crystal  symmetry  system  functional  result
MgIn2HfO6  R-3  -1% [1-100] uniaxial strain  DFT-r2SCAN  E_strained − E_unstrained 0.911 meV atom⁻¹; longitudinal stress in uniaxial tension (+) or compression (−) -2.158 GPa
Cd7Se3Te4  R3m  [1-100], [0001] shear strain component = +3.6%  SevenNet-0 (machine-learned potential)  E_strained − E_unstrained 1.272 meV atom⁻¹; shear stress τ 0.340 GPa